Q: What does HSE06 + Boltzmann transport with a constant relaxation time give for Ni2Ge [P63/mmc] (r2SCAN structure) (remark: the same calculation in r2SCAN missed its lab check on Hall coefficients for a constant mean free path; the lattice has imaginary phonons at 295 K in one or more functionals)?
A: The ordinary weak-field Hall coefficient at 295 K (negative if electron-like) (field along a) is 0.470 ×10⁻¹⁰ m³/C, the ordinary weak-field Hall coefficient at 295 K (negative if electron-like) (field along c) is 1.73 ×10⁻¹⁰ m³/C and the ordinary weak-field Hall coefficient at 295 K (negative if electron-like) (averaged over directions) is 0.889 ×10⁻¹⁰ m³/C.

Task: estimate the transition-state theory on rev-vdW-DF2//r²SCAN+rVV10 result for the reaction O-H* + RuO4 → O-RuO3(OH)* at a full inhibitor layer of butyltrihydroxysilane (bound by Si(nBu)(OH)3 + H* → SiC4H11O2* + H2O; 2.8 per nm²), less one molecule per cell, on non-crystalline SiO<sub>2</sub> with 4.1 surface OH groups per square nanometer (at a gas pressure of 10 Pa, in a 1.45 nm² simulation cell) (remark: not checked against measurements; one patch of a glass that a learned potential made; the slab has a lower form; with estimated vibrations).
Answer: log10 of the rate constant of the reaction from the adsorbed state in s⁻¹ (250 °C) 0.4

Task: estimate the rev-vdW-DF2 result for double-layer α-In<sub>2</sub>Se<sub>3</sub> with an AcBbA lower layer (4-fold side up) and a BcCaB upper layer (4-fold side down) (stacking listed bottom to top, anions in uppercase, under an out-of-plane electric field D/ε0, positive pointing up, fixed atomic positions, step = top minus bottom vacuum potential, excluding the drop of the applied field itself) (remark: not checked against measurements).
Answer: electrostatic potential step at -2 V/nm -3479.2 mV, electrostatic potential step at -1 V/nm -1744.5 mV, electrostatic potential step at -0.4 V/nm -704.1 mV, electrostatic potential step at 0 V/nm -10.5 mV, electrostatic potential step at 0.4 V/nm 683.1 mV and electrostatic potential step at 1 V/nm 1723.6 mV

Task: estimate the r²SCAN on r²SCAN+rVV10 geometries result for an O atom (in Cl3MoO; bonded to Mo, and to W of the surface) of the adsorbed product of the step MoOCl4 → MoOCl3* + Cl* on adsorbate-free W (110) facet (adsorption density 0.88 nm⁻²) (remark: not fully relaxed in its magnetic state; the product may have lower forms).
Answer: Bader charge of O (ground state) -1.03 e, Bader charge of O (with the core hole, counting its charge) -0.71 e and adsorbate's gain of Bader electrons with the core hole (which overstates the charge transfer) 0.81